DFT results

[PBEsol] ZnAg5 [P4/mmm]: compression modulus = 117 GPa
[LDA] Mg4Sr4SiGe3 [Pm]: E_f = -0.6 eV per atom